Simulation summary

When intermetallic La₄IrRh₃Au₂ (#8) (ε_[100] = +0.75%, uniaxial) is calculated with HISS+SOC, the computed VBM–CBM gap is 0.0 eV.
When As₂GeS₂Te₂ (#25) (under an applied pressure of 0.5 GPa) is calculated with LDA, the computed VBM–CBM gap is 0.0 eV.
We ran PBEsol on Al₄GeS₁₀Zr (#38) ((100) in-plane biaxial strain of +1%, no out-of-plane cell relaxation) and found that its computed min. direct gap is 0.733 eV.
We ran PBEsol on ordered Sn₀.₁₂₅Si₀.₈₇₅ (#121) and found that its cell volume per atom is 22 Å3/atom.
When ordered Hf₀.₅Ti₀.₅SSe (#10) is calculated with r²SCAN+D3(BJ), the cell volume per atom is 22 Å3/atom.
We ran PBEsol on Li₂MgSe₄Si (#121) and found that its effective mass of electrons is 0.23 m₀.
When La₂Rh₂PdGe₃ (lanthanum rhodium palladium germanide) (#38) (lattice parameters set to La₂Rh₂PdSi₃ values) is calculated with r2SCAN, the near-Fermi-level density of states (DOS, window half-width ≈ 0.2 eV) is 0.425 states/eV per atom.
When Ag₂ZnF₄ (silver zinc fluoride) (#39) is calculated with r2SCAN, the computed min. direct gap is 1.520 eV.